Simulation summary

Crystal & Case & Functional & Restoring force on the fluorine atom at t = 8.32 fs [eV/Å] & Restoring force on the fluorine atom at t = 18.15 fs [eV/Å] & Restoring force on the fluorine atom at t = 28.29 fs [eV/Å] & Restoring force on the fluorine atom at t = 43.67 fs [eV/Å] & Restoring force on the fluorine atom at t = 62.07 fs [eV/Å] \\
\hline
F-modified Cu(111) (6.1 F nm⁻² added to the bare surface) & recoil ejection of F from the surface, outward normal impulse on an outermost fluorine atom bound to the surface via 3 copper neighbors, recoil energy 4.32 eV, one trajectory in a 0.66 nm² simulation cell at 0 K & r²SCAN molecular dynamics & 2.35 & 2.11 & 1.54 & 0.53 & 0.19 \\